Computed values

compound  space group  case  method  remark  result  measured
Cd4Hg2S5Te  P3m1  -  Stillinger-Weber (force field)  without LO-TO splitting  top optical phonon 374 cm⁻¹  -
hcp Mg  P63/mmc  -  EAM (force field)  without LO-TO splitting  top optical phonon 321 cm⁻¹  highest zone-centre phonon = 7.23 THz (hcp, 290 K, Γ3+ mode, from force-constant fit to measured phonon data)
BiSb3Te6  -  2D form  LDA  -  electron affinity 4.58 eV  -
Ca2BiCl  P3m1  -  PET-MAD-S 1.6 (machine-learned potential)  -  energy of formation -1.58 eV per atom  -
AlB3N3P  Pmm2  -  revPBE+D3(BJ)  -  energy of formation -0.18 eV per atom  -
NiCuAl2  P-6m2  -  rSCAN  -  density of states within about 0.2 eV of the Fermi level 0.358 states/eV per atom  -
La2TeI2  -  2D form  PW91  -  theoretical band gap 0.00 eV  -
BiSb3S6  -  2D form  HSE06@PBE  doubtful  electron affinity 4.90 eV  -